First-principles data

When YGe3 (space group Cmcm) (+2.4% biaxial strain in the (010) plane, other dimensions held) is calculated with PBEsol, the density of states within about 0.2 eV of the Fermi energy is 0.338 states/eV per atom, the strain energy is 13.71 meV per atom and the ⟨σ∥⟩ (tension positive) is 4.289 GPa.
We ran PET-OMat-S (machine-learned potential) on RuPtGa2 (space group P4/mmm) and found that its lowest optical phonon frequency at Γ (imaginary shown as negative) is 88.88 cm⁻¹.
When Zr2S (space group P63/mmc) (-0.75% uniaxial strain parallel to [0001]) is calculated with r2SCAN+SOC, the calculated energy band gap is 0.00 eV.
We ran MACE-MPA-0 (machine-learned potential) on Ca4YScSe6 (space group C2/m) and found that its G_VRH is 37.19 GPa, its modulus of elasticity (Hill average) is 91.37 GPa, its highest Γ-point phonon frequency of the simulation cell is 200.8 cm⁻¹, its mixing energy relative to Ca2ScSe3 and Ca2YSe3 in the Immm structure is 0.956 meV per atom, its ν_VRH is 0.229 and its longitudinal wave speed cL in a polycrystal is 4.966 km/s.
When ordered Cd0.25Mg0.75S0.5Te0.5 (space group Pm) is calculated with HISS, the calculated Eg^dir is 2.219 eV.
We ran HSE06+D3(BJ) on ordered BiSbS0.5Se0.5Te2 (space group Cm) (-2% uniaxial strain parallel to [001]) and found that its calculated energy band gap is 0.81 eV.
We ran PBEsol on InAl4P4As (space group R3m) and found that its volume is 21.9 Å³/atom.
When SrCu2Ge (space group R-3m) is calculated with N12, the formation energy per atom is -0.22 eV per atom.
We ran r²SCAN on ordered Ge0.5Sn0.5 (space group P-6m2) and found that its theoretical density is 5.521 g/cm3, its average nearest-neighbor distance is 2.565 Å, its a is 4.315 Å, its c is 7.138 Å and its Ge-site bond length averaged over the 4 nearest neighbours is 2.608 Å.
We ran PBEsol on ordered SrLaAgSe0.5S2.5 (space group Cm) and found that its volume is 24.6 Å³/atom.
We ran PBEsol on Mg4Zn2GeO8 (space group I4/mmm) and found that its volume is 10.0 Å³/atom.
When ZnSc2Au (space group Fm-3m) is calculated with HSE06, the density of states within about 0.2 eV of the Fermi energy is 0.463 states/eV per atom and the mean carrier speed at the Fermi energy is 6.470 10⁵ m/s.